Computed values

| formula | symmetry | case | method | strain-induced change in total energy [meV/atom] | mean in-plane stress σ∥ (positive = tensile) [GPa] |
|---|---|---|---|---|---|
| Sr2WO4 | I4/mmm | +3% biaxial strain in the (100) plane | MACE-MPA-0 (machine-learned potential) | 13.71 | 4.661 |